Simulation summary

compound, case, method, remark, result
pristine Cu(111), "reaction Ru(EtCp)2 → C14H17Ru* + H* (by C-H scission; Ru(EtCp)2 = bis(ethylcyclopentadienyl)ruthenium) at a full inhibitor layer of butanoic acid (bound by nPrCOOH → C4H7O2* + ½ H2; 6.1 per nm²), less one molecule per cell,, supercell area 1.48 nm², p_gas = 10 Pa", transition-state theory on optB88-vdW//r²SCAN+rVV10, "not checked against measurements; an unconfirmed saddle; the inhibitors move aside, over an unknown barrier; with estimated vibrations", Arrhenius activation energy of the reaction from the adsorbed state at 250 °C 2.17 eV; log10 of the rate constant from the adsorbed state in s⁻¹ at 250 °C -7.0; log10 of the reverse rate constant in s⁻¹ at 250 °C 9.4; log10 of the reaction probability at 250 °C -19.1
m-HfO2(-111) with surface hydroxyls present as bridging OH (2.3 nm⁻²) and terminal OH (2.3 nm⁻²), "reaction O-[C3H9Si]* + HfCl4 → O-HfCl3* + [C3H9Si]Cl at a full inhibitor layer of (dimethylamino)trimethylsilane (bound by SiMe3(NMe2) + H* → SiC3H9* + C2H7N; 3.1 per nm²), less one molecule per cell,, supercell area 1.31 nm², p_gas = 10 Pa", transition-state theory on HSE06-D3(BJ)//r²SCAN+rVV10, not checked against measurements; the reference layer relaxed to a lower form; with estimated vibrations, log10 of the rate constant from the adsorbed state in s⁻¹ at 250 °C -1.4
pristine Ru(0001), "reaction Ru(EtCp)2 → C14H17Ru* + H* (by C-H scission; Ru(EtCp)2 = bis(ethylcyclopentadienyl)ruthenium) at a full inhibitor layer of octylphosphonic acid (bound by OctPO3H2 → PC8H18O3* + ½ H2; 5.7 per nm²), supercell area 1.57 nm², p_gas = 10 Pa", transition-state theory on r²SCAN+rVV10, "not checked against measurements; a structure isn't fully relaxed; a surface atom is drawn up, over an unknown barrier; from a constrained structure, not a true saddle; the final products' energy is unknown; with estimated vibrations", "log10(r_net / s⁻¹) per site at 150 °C, competing reactions neglected -141.2; log10(r_net / s⁻¹) per site at 250 °C, competing reactions neglected -114.6; log10(r_net / s⁻¹) per site at 350 °C, competing reactions neglected -96.4"
O-Ru(C5H5)*-bearing amorphous Al2O3 (7.2 OH per nm²) from O-H* + Ru(C5H5)2 → O-Ru(C5H5)* + C5H6, "reaction Ru(C5H5)* + H2 → RuH(C5H5)* + H* (with that H on an atom that held the fragment), supercell area 1.11 nm², p_gas = 10 Pa", transition-state theory on rev-vdW-DF2//r²SCAN+rVV10, not checked against measurements; a bond of the adsorbed molecule is much longer than in the gas; one patch of a glass that a learned potential made; the slab has a lower form, "Arrhenius activation energy of the reaction from the adsorbed state at 250 °C 0.95 eV; log10 of the rate constant from the adsorbed state in s⁻¹ at 250 °C 4.1; log10 of the one-way (forward) rate per site in s⁻¹ at 250 °C, with no reverse reaction -5.9"
"amorphous Ta2O5 with 4.7 OH per nm², carrying the product of O-H* + MoOCl4 → O-MoOCl3* + HCl", "reaction MoOCl3* + H2 → MoHOCl2* + HCl, 1.27 nm² cell", ωB97M-V//r²SCAN+rVV10, not checked against measurements; a lower path may exist; one patch of a glass that a learned potential made; the precursor's own reaction is doubtful; the slab has a lower form, reaction barrier from the adsorbed state 1.14 eV; apparent barrier (transition state vs. separated reactants) 1.05 eV
pristine Rh(111), "reaction C4H9S* → C4H9* + S* at a full inhibitor layer of butanethiol (bound by BuSH → C4H9S* + ½ H2; 7.0 per nm²), surface cell area 0.99 nm²", RPBE//r²SCAN+rVV10, r2SCAN+rVV10 missed its lab check on layers' densities and losses; its electronic state is in doubt; r2SCAN+rVV10's magnetism here may be an artefact; the products may lie far above their lowest places, "heat of reaction at the DFT energy level (ΔE), to adsorbed products 1.47 eV"
bare TiN(100), "reaction Mo(CO)6 → Mo(CO)5* + CO* at a full inhibitor layer of 1,3-dimethylimidazol-2-ylidene (bound by IMe → C5H7N2* + ½ H2; 3.4 per nm²), less one molecule per cell,, 1.78 nm² cell, gas at 10 Pa", transition-state theory on r²SCAN+rVV10, "not checked against measurements; from a constrained structure, not a true saddle; the product can fall back, so it assumes a further step that takes 1 s; with estimated vibrations", "log10(r_net / s⁻¹) per site at 150 °C, competing reactions neglected -4.0; log10(r_net / s⁻¹) per site at 250 °C, competing reactions neglected -6.3; log10(r_net / s⁻¹) per site at 350 °C, competing reactions neglected -7.8"
amorphous SiO2 surface bearing 4.1 OH groups per nm², "reaction O-H* + Ir(MeCp)(chd) → O-Ir(chd)* + MeCpH (Ir(MeCp)(chd) = (1,3-cyclohexadiene)(methylcyclopentadienyl)iridium) at a full inhibitor layer of (dimethylamino)trimethylsilane (bound by SiMe3(NMe2) + H* → SiC3H9* + C2H7N; 2.8 per nm²), less one molecule per cell,, supercell area 1.45 nm², p_gas = 10 Pa", transition-state theory on ωB97M-V//r²SCAN+rVV10, not checked against measurements; one patch of a glass that a learned potential made; the slab has a lower form; with estimated vibrations, Arrhenius activation energy of the reaction from the adsorbed state at 250 °C 2.16 eV; log10 of the rate constant from the adsorbed state in s⁻¹ at 250 °C -7.3; log10 of the reverse rate constant in s⁻¹ at 250 °C 6.9; log10 of the reaction probability at 250 °C -18.8
"Mo native oxide, modeled as a-MoO3 with 4.1 OH/nm²", "reaction O-H* + Ru(EtCp)2 → O-Ru(EtCp)* + EtCpH (Ru(EtCp)2 = bis(ethylcyclopentadienyl)ruthenium) at a full inhibitor layer of aniline (bound by aniline + OH* → C6H6N* + H2O; 2.7 per nm²), less one molecule per cell,, surface cell area 1.46 nm²", optB88-vdW//r²SCAN+rVV10, not checked against measurements; one patch of a glass that a learned potential made, reaction energy from the separated reactants to the separated products 0.95 eV
Si(100)-(2×1) with one Si–OH and one Si–H per dimer and all Si–OH sites along the same edge of the row, "reaction Si-H* + RuCp2 → Si-Ru(C5H5)* + CpH (with further changes of bonds; RuCp2 = bis(cyclopentadienyl)ruthenium), supercell area 1.18 nm², p_gas = 10 Pa", transition-state theory on optB88-vdW//r²SCAN+rVV10, r2SCAN+rVV10 missed its lab check on sticking probabilities, log10 of the rate constant from the adsorbed state in s⁻¹ at 250 °C -7.7
bare W(110), "reaction Ta(NtBu)(NMe2)3 → Ta(NtBu)(NMe2)2* + NMe2* (Ta(NtBu)(NMe2)3 = (tert-butylimido)tris(dimethylamido)tantalum) at a full inhibitor layer of butanethiol (bound by BuSH → C4H9S* + ½ H2; 6.1 per nm²), 1.48 nm² cell, gas at 10 Pa", transition-state theory on optB88-vdW//r²SCAN+rVV10, "not checked against measurements; from a constrained structure, not a true saddle; with estimated vibrations", log10 of the rate constant from the adsorbed state in s⁻¹ at 250 °C -75.9
pristine Mo(110), "reaction Ru(tmm)(CO)3 → C7H5O3Ru* + H* (by C-H scission; Ru(tmm)(CO)3 = tricarbonyl(trimethylenemethane)ruthenium) at a full inhibitor layer of acetic acid (bound by AcOH → C2H3O* + O* + ½ H2; 3.9 per nm²), less one molecule per cell,, supercell area 1.54 nm², p_gas = 10 Pa", transition-state theory on optB88-vdW//r²SCAN+rVV10, not checked against measurements; with estimated vibrations, log10 of the rate constant from the adsorbed state in s⁻¹ at 250 °C 4.1; log10 of the reaction probability at 250 °C -9.3
(0001) facet of hexagonal La2O3 bearing 10.0 hydroxyl (OH) groups per square nanometer, "reaction Ru(tmm)(CO)3 → Ru(tmm)(CO)2* + CO (Ru(tmm)(CO)3 = tricarbonyl(trimethylenemethane)ruthenium) at a full inhibitor layer of aniline (bound by aniline + OH* → C6H6N* + H2O; 3.3 per nm²), supercell area 1.20 nm², p_gas = 10 Pa", transition-state theory on rev-vdW-DF2//r²SCAN+rVV10, "not checked against measurements; from a constrained structure, not a true saddle; the final products' energy is unknown; the slab has a lower form; the surface has many forms, and lower ones may exist; with estimated vibrations", "log10(r_net / s⁻¹) per site at 150 °C, competing reactions neglected -41.1; log10(r_net / s⁻¹) per site at 250 °C, competing reactions neglected -33.5; log10(r_net / s⁻¹) per site at 350 °C, competing reactions neglected -28.3"
amorphous RuO2 film on Ru(0001) bearing 3.8 OH/nm² (model of the native oxide on Ru), "reaction O-H* + HfCp2Cl2 → O-Hf(C5H5)2Cl* + HCl (HfCp2Cl2 = dichlorobis(cyclopentadienyl)hafnium), supercell area 1.57 nm², p_gas = 10 Pa", transition-state theory on rev-vdW-DF2//r²SCAN+rVV10, not checked against measurements; its electronic state is in doubt; one patch of a glass that a learned potential made, −kB d ln k_des/d(1/T) of the gaseous product at 250 °C 0.46 eV; log10 of the rate coefficient for desorption of the gaseous product in s⁻¹ at 250 °C 10.7
"hydroxylated monoclinic ZrO2(-111), with 4.5 bridging OH per nm², carrying the product of O-H* + Mo(MeCp)(CO)2(NO) → O-Mo(CO)2(NO)* + MeCpH", "H2 adsorbed, surface cell area 1.33 nm²", transition-state theory on r²SCAN+rVV10, not checked against measurements; the reference surface relaxed to a lower form, "log₁₀ of the Arrhenius prefactor for desorption of the intact molecule, in s⁻¹, at 250 °C 12.0; log10 k_des (k_des in s⁻¹) for desorption of the intact molecule at 150 °C 12.2; log10 k_des (k_des in s⁻¹) for desorption of the intact molecule at 250 °C 12.2; log10 k_des (k_des in s⁻¹) for desorption of the intact molecule at 350 °C 12.2; log10 k_des (k_des in s⁻¹) for desorption of the intact molecule at 450 °C 12.1"
wurtzite CoO(0001) with 5.7 bridging OH per nm² (a model of cobalt's native oxide), "H2 adsorbed on a full inhibitor layer of ethanol (bound by EtOH + OH* → C2H5O* + H2O; 5.7 per nm²), 1.40 nm² cell", optB88-vdW//r²SCAN+rVV10, r2SCAN+rVV10 missed its lab check on layers' densities and losses; includes a rearrangement of the surface; the reference surface relaxed to a lower form; this method nearly closes the oxide's gap, E_ads of the molecule (negative = bound) -0.07 eV
bare Co(0001), "reaction C2H3O2* → C2H3O* + O* at a full inhibitor layer of acetic acid (bound by AcOH → C2H3O2* + ½ H2; 6.8 per nm²), 1.47 nm² cell", transition-state theory on optB88-vdW//r²SCAN+rVV10, r2SCAN+rVV10 missed its lab check on layers' densities and losses; other bonds change too; the products may lie far above their lowest places; with estimated vibrations, log10 of the reverse rate constant in s⁻¹ at 250 °C 12.2
"Si0.5Ge0.5(100) with Si-OH and Ge-H on every dimer, zigzagging between the two sides of the row", "reaction O-[C3H9Si]* + MoCl5 → O-MoCl4* + [C3H9Si]Cl at a full inhibitor layer of (dimethylamino)trimethylsilane (bound by SiMe3(NMe2) + H* → SiC3H9* + C2H7N; 3.3 per nm²), less one molecule per cell,, surface cell area 1.22 nm²", rev-vdW-DF2//r²SCAN+rVV10, not checked against measurements; one random arrangement of the alloy, adsorbed-product state energy with respect to the isolated reactants 0.33 eV; reaction energy from the separated reactants to the separated products -0.46 eV
bare Ir(111), "MoCl5 adsorbed on a full inhibitor layer of (dimethylamino)trimethylsilane (bound by SiMe3(NMe2) → SiC5H14N* + ½ H2; 1.9 per nm²), less one molecule per cell,, 1.59 nm² cell", rev-vdW-DF2//r²SCAN+rVV10, not checked against measurements, E_ads of the molecule (negative = bound) -3.69 eV
β-Si3N4(0001) with Si-H and NH surface densities of 6.0 and 6.0 nm⁻², "reaction Si-H* + HfCp(NMe2)3 → Si-Hf(C5H5)(NMe2)2* + HNMe2 (HfCp(NMe2)3 = (cyclopentadienyl)tris(dimethylamido)hafnium), surface cell area 1.50 nm²", optB88-vdW//r²SCAN+rVV10, not checked against measurements, reaction energy from the separated reactants to the separated products 0.71 eV
"bare cubic TaN(100), distorted", "reaction HfCp2Cl2 → C10H9Cl2Hf* + H* (by C-H scission, with the H going to the surface's N; HfCp2Cl2 = dichlorobis(cyclopentadienyl)hafnium), surface cell area 1.54 nm²", r²SCAN+rVV10, a structure isn't fully relaxed; the ideal slab's distortion is peculiar to this cell, q_Bader of the reacting Ta atom at the transition state 1.79 e; q_Bader of the reacting N atom at the transition state -1.72 e; q_Bader of the reacting C atom at the transition state -0.54 e; q_Bader of the reacting H atom at the transition state 0.36 e
clean (001) surface of C54-type TiSi2, "reaction Ru(EtCp)(dmpd) → Ru(EtCp)* + dmpd* (Ru(EtCp)(dmpd) = (2,4-dimethylpentadienyl)(ethylcyclopentadienyl)ruthenium), supercell area 1.57 nm², p_gas = 10 Pa", transition-state theory on rev-vdW-DF2//r²SCAN+rVV10, this method missed its lab check on sticking probabilities; a higher saddle may lie on the way; its electronic state is in doubt; the adsorbed molecule has a nearly broken bond; the saddle may be that of another motion; the slab has a lower form, "log10(r_net / s⁻¹) per site at 150 °C, competing reactions neglected 4.2; log10(r_net / s⁻¹) per site at 250 °C, competing reactions neglected 4.1; log10(r_net / s⁻¹) per site at 350 °C, competing reactions neglected 4.0; log10(r_net / s⁻¹) per site at 450 °C, competing reactions neglected 3.8"
amorphous InGaZnO4 surface bearing 6.9 OH groups per nm², "reaction [C6H5N]H* + Ru(EtCp)2 → [C6H5N]Ru(EtCp)* + EtCpH (Ru(EtCp)2 = bis(ethylcyclopentadienyl)ruthenium) at a full inhibitor layer of aniline (bound by aniline + OH* → C6H6N* + H2O; 4.3 per nm²), surface cell area 1.16 nm²", r²SCAN+rVV10, "not checked against measurements; from a constrained structure, not a true saddle; its electronic state is in doubt; one patch of a glass that a learned potential made; the slab has a lower form", apparent barrier (transition state vs. separated reactants) 5.69 eV; reaction barrier from the adsorbed state 6.46 eV
"hydroxylated wurtzite ZnO(0001), with 5.6 bridging OH per nm²", "reaction Ru(EtCp)2 → Ru(EtCp)* + EtCp* (Ru(EtCp)2 = bis(ethylcyclopentadienyl)ruthenium) at a full inhibitor layer of butanethiol (bound by BuSH + OH* → C4H9S* + H2O; 5.5 per nm²), 1.44 nm² cell, gas at 10 Pa", transition-state theory on rev-vdW-DF2//r²SCAN+rVV10, "not checked against measurements; from a constrained structure, not a true saddle; the final products' energy is unknown; the polar slab has an unscreened field; with estimated vibrations", "log10(r_net / s⁻¹) per site at 150 °C, competing reactions neglected -118.9; log10(r_net / s⁻¹) per site at 250 °C, competing reactions neglected -96.3; log10(r_net / s⁻¹) per site at 350 °C, competing reactions neglected -81.0"